DFT results

CoAg2Al2 (I4mm), In substituting for Al (12-fold site), 1 in 10 | HSE06 | density of states within about 0.4 eV of the Fermi level 0.229 states/eV per atom | spin polarisation near the Fermi level -19.13 % | net spin moment of the cell 7.687 μB | largest spin moment on one atom 1.686 μB
MgLu2Ni9 (R3m) | vdW-DF-cx | density of states within about 0.4 eV of the Fermi level 1.072 states/eV per atom | spin polarisation near the Fermi level -2.16 % | largest spin moment on one atom 0.030 μB
ordered Ta0.5Nb0.5Mo (P4/mmm) | LDA | density of states within about 0.4 eV of the Fermi level 0.658 states/eV per atom
LaZr2Ir2 (I4/mmm), neutral interstitial iridium (Ir(i)), 25-atom supercell | PBEsol | density of states within about 0.4 eV of the Fermi level 0.694 states/eV per atom
TaRh (Pmma) | r2SCAN+SOC | density of states within about 0.4 eV of the Fermi level 0.787 states/eV per atom
Ta3WRu2 (P4/mmm), neutral ruthenium-on-tantalum antisite (Ru(Ta)) (14-fold site), 24-atom supercell | MS-B86bl | density of states within about 0.4 eV of the Fermi level 0.743 states/eV per atom
TiMo3S6Te2 (P1), neutral sulfur monovacancy (V(S)) (site 5 of 6), 24-atom supercell | LDA | density of states within about 0.4 eV of the Fermi level 0.547 states/eV per atom
MnGaGe (P4/nmm), Re substituting for Ge, 1 in 8 | N12 | density of states within about 0.4 eV of the Fermi level 0.726 states/eV per atom | spin polarisation near the Fermi level -11.61 % | net spin moment of the cell 13.75 μB | largest spin moment on one atom 2.225 μB